DFT results

TaB$_{2}$ (#191), Bi$_\text{Ta}$
functional: optB86b-vdW on r2SCAN geometries
remark: not checked against measurements
heat of solution of bismuth (references: bulk Bi and bulk Ta): 8.26 eV

MoP (P-6m2), Ir on Mo's site, rich limits set by the pure elements or spontaneous vacancies, ignoring other compounds
functional: r2SCAN
remark: not checked against measurements
defect formation energy of dissolved Ir, Mo-rich chemical potentials, bulk Ir reference: 1.68 eV
defect formation energy of dissolved Ir, P-rich chemical potentials, bulk Ir reference: 0.26 eV

HfC (Fm-3m), Pd on Hf's site
functional: optB86b-vdW on r2SCAN geometries
remark: not checked against measurements
heat of solution of palladium (references: bulk Pd and bulk Hf): 5.41 eV

Mo$_{2}$C (#60), Sb$_\text{Mo}$, chemical potentials bounded by the elemental phases or spontaneous vacancy formation, competing compounds not considered
functional: RPBE on r2SCAN geometries
remark: not checked against measurements
defect formation energy of dissolved Sb, Mo-rich chemical potentials, bulk Sb reference: 4.00 eV
defect formation energy of dissolved Sb, C-rich chemical potentials, bulk Sb reference: 3.72 eV

NiSi (Pnma), interstitial Cd
functional: PBEsol on r2SCAN geometries
remark: not checked against measurements; it pushes an atom of Ni off its site
solution energy of Cd relative to bulk Cd: 3.47 eV

TiB$_{2}$ (#191), Cl trapped at a vacancy of Ti, 6 B and 2 Ti around Cl, counting Ti vacancy formation relative to pure Ti, Cl supplied by HCl with loss of H$_{2}$
functional: r2SCAN+rVV10 on rescaled r2SCAN geometries
remark: not checked against measurements
solution energy E$_{sol}$ excluding zero-point energy: 11.30 eV
heat of solution with the ZPE correction calculated in r2SCAN: 11.30 eV

W2C (P-31m), Pt on W's site
functional: r2SCAN
remark: not checked against measurements
heat of solution of platinum (references: bulk Pt and bulk W): 1.32 eV

ruthenium interstitial in amorphous TiSi$_{2}$O$_{6}$, q = +2, midgap Fermi level, mean over the most stable site in each supercell
functional: r2SCAN
remark: not checked against measurements; a learned potential made the glass
solution energy relative to bulk Ru: 2.11 eV
E$_{sol}$ vs. isolated Ru atom: -4.17 eV

Hf (#194), Cr$_\text{i}$
functional: r2SCAN
remark: not checked against measurements
solution energy of Cr relative to bulk Cr: 2.96 eV

ZrN (Fm-3m), Re on Zr's site
functional: optB86b-vdW on r2SCAN geometries
remark: not checked against measurements
heat of solution of rhenium (references: bulk Re and bulk Zr): 4.91 eV

PtAl$_{2}$ (#225), Ag$_\text{Al}$, chemical potentials bounded by the elemental phases or spontaneous vacancy formation, competing compounds not considered
functional: r2SCAN
remark: not checked against measurements
defect formation energy of dissolved Ag, Pt-rich chemical potentials, bulk Ag reference: 0.29 eV
defect formation energy of dissolved Ag, Al-rich chemical potentials, bulk Ag reference: 1.74 eV

MoSi$_{2}$ (#139), Sc$_\text{Si}$, chemical potentials bounded by the elemental phases or spontaneous vacancy formation, competing compounds not considered
functional: PBEsol on r2SCAN geometries
remark: not checked against measurements; may not be converged with the cell's size
defect formation energy of dissolved Sc, Mo-rich chemical potentials, bulk Sc reference: 0.42 eV
defect formation energy of dissolved Sc, Si-rich chemical potentials, bulk Sc reference: 1.32 eV

Ta$_{2}$AlC (#194), F trapped at a vacancy of Ta, F with 3 Al and 1 Ta neighbors, including Ta vacancy formation, chemical potentials from gaseous F$_{2}$ for F and the pure element for Ta
functional: r2SCAN+rVV10 on rescaled r2SCAN geometries
remark: not checked against measurements
solution energy E$_{sol}$ excluding zero-point energy: 0.07 eV
heat of solution with the ZPE correction calculated in r2SCAN: 0.09 eV

NbSi$_{2}$ (#180), C$_\text{i}$, lowest-energy site, C coordinated by 4 Si, C from CH$_{4}$ with H$_{2}$ released
functional: RPBE on rescaled r2SCAN geometries
remark: not checked against measurements
solution energy E$_{sol}$ excluding zero-point energy: 4.23 eV
heat of solution with the ZPE correction calculated in r2SCAN: 3.66 eV

cobalt interstitial in amorphous GeS$_{2}$, total cell charge 0, mean over cells of the lowest-energy site
functional: PBEsol on r2SCAN geometries
remark: not checked against measurements; a learned potential made the glass; the guest binds to a flaw of the glass in some cells; this method may prefer other sites
solution energy relative to bulk Co: -0.03 eV
E$_{sol}$ vs. isolated Co atom: -5.85 eV

RhAl (#221), Fe$_\text{Al}$
functional: optB86b-vdW on r2SCAN geometries
remark: not checked against measurements
heat of solution of iron (references: bulk Fe and bulk Al): 1.91 eV